Calculated properties

PBEsol run on NiAgIn2 (#11) (remark: without LO-TO splitting) finished: highest zone-center phonon frequency = 193 cm-1